Computed values

| Compound | Space group | Case | Functional | Substitution energy E_sub [eV] |
|---|---|---|---|---|
| RbCu2I3 | Pnma | Tl substituting for Rb, 1 in 8 | PET-MAD-S 1.6+D3(BJ) (machine-learned potential) | 2.12 |